Simulation summary

[HISS] fergusonite gadolinium orthoniobate, (010) slab, film thickness 11.0 Å: ionization potential = 8.74 eV